Crystal, Case, Method, Remark, IIR per cell (E ⊥ surface) [km/mol]
α-cristobalite SiO2(101) with a single-silanol density of 4.9 nm⁻², "band of the rock of CH2 bonded to two C (the lower in wavenumber of 2 such; one mode per cell) at the reacting site after the step Ru(chd)(CO)3 → Ru(chd)(CO)2* + CO (chd = 1,3-cyclohexadiene), lateral cell size 1.6 nm²", PBEsol, not checked against measurements; the product may have lower forms, 1.1